Computed values

r2SCAN meta-GGA run on MoBe (Pm-3m) finished: net magnetic moment μ = 0.00 Bohr magnetons per atom
DFT-LDA run on A15 Nb3Al (Pm-3n) finished: net magnetic moment μ = 0.00 Bohr magnetons per atom
HSE06 hybrid DFT run on SrW2O6 (Pnma) finished: net magnetic moment μ = 0.11 Bohr magnetons per atom
r2SCAN meta-GGA run on Ca7SiN6 (Pbcn) finished: net magnetic moment μ = 0.00 Bohr magnetons per atom
r2SCAN meta-GGA run on Li5Sn (P6/mmm) finished: net magnetic moment μ = 0.00 Bohr magnetons per atom
r2SCAN meta-GGA run on Hf2ZrGaN (Cmcm) finished: net magnetic moment μ = 0.00 Bohr magnetons per atom
HSE06 hybrid DFT run on BaPd2S4 (P2_1/m) finished: net magnetic moment μ = 0.00 Bohr magnetons per atom
r²SCAN+rVV10 run on BiIn2S4 (Imma) finished: net magnetic moment μ = 0.00 Bohr magnetons per atom
r²SCAN+U run on NiV2O4(SeO3)2 (P-1) finished: net magnetic moment μ = 0.00 Bohr magnetons per atom
r²SCAN+rVV10 run on SrIr2P2 (P3221) finished: net magnetic moment μ = 0.00 Bohr magnetons per atom
r2SCAN meta-GGA run on BaGaBi2 (Cmcm) finished: net magnetic moment μ = 0.00 Bohr magnetons per atom
r²SCAN+rVV10 run on TlSeS (C2) finished: net magnetic moment μ = 0.00 Bohr magnetons per atom